First-principles data

Formula & Case & Method & Remark & Longest iodine-silicon bond length in the adsorbate [Å] & Si–H bond length in the adsorbate [Å] \\
\hline
SiH$_{2}$I$_{2}$ adsorbed on Si-terminated Mo$_{3}$Si(110) precovered with 8.9 Cl per nm² & periodic surface cell of 1.35 square nanometres & rev-vdW-DF2 & it may split as it lands & 2.46 & 1.49 \\